- CdAgPS4 [I-4, #82], cell parameters taken from NaCdPS4: GW (G₀W₀@HSE06) computed direct gap Eg,dir 3.709 eV
- VAlO3 [C2/m, #12], ↑↑↓: DFT-HSE06 net magnetic moment μ 0.1 Bohr magnetons per atom
- MoSr3O6 [P21/c, #14], at p = 6 GPa: DFT-r2SCAN atomic volume 14 A^3/atom
- ReSnS2Se2 [Pm, #6], at p = 4 GPa: rVV10 density of states within about 0.2 eV of the Fermi energy 0.634 states/eV per atom
- Ru3W [Imm2, #44]: DFT-PBEsol computed band-gap energy 0.0 eV
- BaSrW2O8 [I-4]: TPSS harmonic average of the effective mass of holes over crystal directions 2.801 m₀
- ordered Sn0.625Ge0.375O [P4mm, #99], (001) plane strained biaxially by +0.75%: rev-vdW-DF2 effective mass of electrons 0.28 m₀
- CaAg2Cl4 [C2/m, #12]: DFT-PBEsol atomic volume 25 A^3/atom